r2SCAN predicts that RuY₂O₆ (P2₁/c, no. 14) has a bulk modulus of 84 GPa.
HSE06 gives NbPtAl (P63/mmc) a calculated bandgap energy of 0.00 eV.
HSE06 predicts that ZnSiN₂ (Pmc2₁, no. 26) has a V/N of 10.3 Å^3/atom.
r2SCAN gives SnFe₂Sc (I4/mmm, no. 139) a shear modulus of 56 GPa and an elastic modulus (E) of 143 GPa.
r2SCAN predicts that La₃TlO₆ (Ia3̄, no. 206) has a V/N of 17.6 Å^3/atom.
r2SCAN gives Zr6Os4Tl3 (I4/mmm) a formation energy per atom of -0.37 eV atom⁻¹.
r2SCAN gives Mn₇TaSi₈ (R3, no. 146) (remark: the magnetic order is undecided) a largest atom-resolved magnetic moment of 2.55 μB, a saturation magnetic polarisation Js of 0.00 T, an absolute value of the spin polarization at EF of 0.00 % and an E(lowest non-FM order) − E(FM) of -2 meV per magnetic atom.
r2SCAN+U+rVV10 gives VCrO₅ (101̄) (P2₁/m, no. 11) a surface energy γ of 0.37 J/m2.
r2SCAN predicts that Ca3AlAs3 (Pnma) has a density of 3.59 g/cm³, an energy relative to the most stable decomposition products of -30 meV per atom and a cohesive energy (E_coh) of 3.90 eV atom⁻¹.
r2SCAN gives Hf₂Lu₃N₅ (R3̄m, no. 166) a V/N of 12.4 Å^3/atom.
r2SCAN+rVV10 predicts that NbTaO₅ (111) (Cc, no. 9) has a surface energy γ of 1.13 J/m2.
r2SCAN+rVV10 gives Sc₂Te₂Se (R3̄m, no. 166) a density of 5.13 g/cm³, an energy relative to the most stable decomposition products of 72 meV per atom and a cohesive energy (E_coh) of 4.78 eV atom⁻¹.
r2SCAN predicts that CdCuLiGeS₄ (Pc, no. 7) has a calculated bandgap energy of 1.62 eV.
r2SCAN gives HfSc₂N (101̄7) (P3m1, no. 156) a surface energy γ of 1.59 J/m2.
r2SCAN predicts that Cu₂CaSi₂ (112) (I4/mmm, no. 139) has a surface energy γ of 1.22 J/m2.
r2SCAN, against HSE06's band edges predicts that P on S's site in Be2SeS (I-42d) has a dopant acceptor level above the VBM of 1.27 eV and a depth of the defect's deepest level from the nearer band edge of 1.27 eV.
LDA predicts that Pd₂₉Se₄ (P4mm, no. 99) has a formation energy per atom of -0.07 eV atom⁻¹.
r2SCAN predicts that Y4Si2O7N2 (P21/c) has a net magnetic moment μ of 0.00 μB/atom.
r2SCAN gives Th₁₆CoNi₁₄CuN₃₂ (I4, no. 79) a calculated bandgap energy of 0.00 eV.
a fit to the RPA's screening (on r2SCAN's bands) predicts that CuAlTeS (Pmc21) has a range-separation parameter of 1.23 Å⁻¹.
r2SCAN gives YInTe2 (R-3m) a shear modulus of 21 GPa and an elastic modulus (E) of 51 GPa.
HSE06 gives FeMgLaCaO₆ (Pc, no. 7) a calculated bandgap energy of 2.64 eV.
r2SCAN+rVV10 gives Ta₄Si₂Te₅S₃ (P1, no. 1) a density of 7.67 g/cm³, an energy relative to the most stable decomposition products of 82 meV per atom and a cohesive energy (E_coh) of 5.23 eV atom⁻¹.
r2SCAN+rVV10 gives Y₃O₃BrF₂ (P3̄m1, no. 164) a formation energy per atom of -3.88 eV atom⁻¹.